First-principles data

Crystal  Method  Work of separation [J/m²]  Shortest distance across [Å]  Contact potential [eV]
cubic YIr2 (111)/trigonal Ti3O (0001)  r2SCAN+rVV10  4.34  2.54  -1.04